Computed values

According to RPBE, Mo diffusion along the Σ11 (113)[11̄0] symmetric tilt grain boundary in fcc Ir (remark: the same calculation in r2SCAN missed its lab check) has an E_m(Mo_Ir–V_Ir) along [11̄0] of 1.28 eV and an E_m(Mo_Ir–V_Ir) along [332̄] of 2.51 eV.